Formula & Case & Functional & Remark & Result \\
\hline
F⁻-induced Sn–O bond scission in the SnO$_{2}$ model cluster Sn(OH)$_{3}$-OSn(OH)$_{3}$ in water & 4 additional explicit waters, etchant concentration 1 mol/L, via initial coordination of the entering group to the metal & r2SCAN-D4/SMD//B3LYP-D4 & this method missed its lab check; includes the metal's uptake of water; the metal may hold too few waters; forms with a further bridge, which can be much lower, were left out & Gibbs energy of the reactant complex relative to the separated reactants (25 °C) -99.0 kJ/mol; Gibbs energy of the first transition state relative to the separated reactants (Sn-F forms and 2 H transfers, 25 °C) -48.6 kJ/mol; Gibbs energy of the first intermediate relative to the separated reactants (with the bond whole and a new group other than water on the metal, 25 °C) -82.0 kJ/mol; Gibbs energy of the second transition state relative to the separated reactants (2 H transfers, 25 °C) -82.3 kJ/mol; Gibbs energy of the second intermediate relative to the separated reactants (with the bond whole and a new group other than water on the metal, 25 °C) -116.7 kJ/mol; Gibbs energy of the third transition state relative to the separated reactants (Sn-O breaks, 25 °C) -74.8 kJ/mol \\
an isolated pair of neutral Zr and Cd atoms & lowest electronic state found, relative to the separate atoms & scalar-relativistic LDA & not checked against measurements & interaction energy (2.2 Å apart) 0.751 eV; interaction energy (2.4 Å apart) -0.345 eV; interaction energy (2.6 Å apart) -0.782 eV; interaction energy (2.8 Å apart) -0.883 eV \\
amorphous InGaZnO4 & In atom (bonded to 5 O; 3.88 Å from the defect) at interstitial H (charge -1; as H on metal; nearest metals Ga at 1.6 Å, Zn at 1.8 Å, Ga at 2.9 Å, In at 3.0 Å and Ga at 3.2 Å) & r²SCAN & not checked against measurements; a learned potential made the glass; usually not the lowest form at this charge; without the cell's charged background, about 0.2 eV higher per unit of positive charge; with the core hole its sign may differ & initial-state In 1s binding-energy shift (relative to its element's mean in the defect-free film) -0.33 eV; initial-state In 1s binding-energy shift (relative to the same atom without the defect) -0.04 eV \\
surface reaction CH$_{3}$N(CH$_{3}$)CHCN(CH$_{3}$)CH$_{3}$* + O* ⟶ CH$_{3}$N(CH$_{2}$)CHCN(CH$_{3}$)CH$_{3}$* + OH* on the Co(0001) slab & - & harmonic transition-state theory on optB88-vdW//rev-vdW-DF2 & the same calculation in rev-vdW-DF2 missed its lab check on barriers & log10 of the forward rate constant in s⁻¹ (200 °C, per site at unit coverages) -0.4; log10 of the forward rate constant in s⁻¹ (300 °C, per site at unit coverages) 1.9; log10 of the forward rate constant in s⁻¹ (400 °C, per site at unit coverages) 3.5; log10 of the backward rate constant in s⁻¹ (300 °C, per site at unit coverages) 3.3 \\